{"formula": "hexagonal close-packed Ti", "case": "Vac_Ti-mediated Au_Ti diffusion, path: the lowest for long-range travel within one plane", "xc": "RPBE", "remark": "a rival form or path lies close; the same calculation in PBEsol missed its lab check", "lowest principal value of the migration dipole tensor, P_saddle − ⟨P_ground⟩ with the ground state averaged over its orientations (positive when it dilates the lattice) [eV]": -2.9, "middle eigenvalue of ΔP = P_saddle − ⟨P_ground state⟩, with ⟨ ⟩ the average over orientations (positive for lattice expansion) [eV]": -0.7, "largest eigenvalue of ΔPij = Pij(saddle) − ⟨Pij(ground state)⟩ averaged over orientations (positive for lattice expansion) [eV]": 7.3}